Calculated properties

We ran r²SCAN on gamma-tin(II) fluoride [No. 92] (remark: without LO-TO splitting) and found that its highest optical phonon frequency at Γ is 451 cm^-1.